- hydroxylated monoclinic HfO2 (-111) facet with 2.3 terminal OH and 2.3 μ-OH groups per nm², surface Hf atom (bonded to 6 O, and to O of the adsorbate; 1.6 Å below the adsorbate-free surface's top heavy atom) beside the adsorbed product of the step O-H* + VOCl3 → O-VOCl2* + HCl, adsorbed at an areal density of 0.76/nm²: r2SCAN on r2SCAN+rVV10 geometries (remark: the product may have lower forms) Bader charge of Hf (ground state) 2.67 e, Bader charge of Hf (with the core hole, counting its charge) 2.83 e